Simulation summary

Within r²SCAN+rVV10, cation–anion codoped Pca2₁ ZrO<sub>2</sub> (Ga on 3.12% of cation sites, F on 1.56% of anion sites) (stress-free, single Zr<sub>31</sub>GaO<sub>63</sub>F special quasirandom structure, collective polarization reversal through the nonpolar tetragonal intermediate) (remark: not checked against measurements) is found to have a polarization switching barrier of 36.1 meV per formula unit, a relative energy of the reversed state (initial state = 0, dopants not redistributed) of 11.3 meV per formula unit and a switched charge density along c divided by two (P<sub>s</sub>) of 49.8 μC/cm2.

Within HSE06 on r²SCAN+rVV10 geometries, wurtzite-structure AlN with 16.7% of its cation sites occupied by Gd (zero external stress, single Al<sub>40</sub>Gd<sub>8</sub>N<sub>48</sub> SQS cell, lowest-lying free (unconstrained) switching path found, 48-f.u. cell) (remark: not checked against measurements) is found to have a polarization switching barrier of 59.6 meV per formula unit.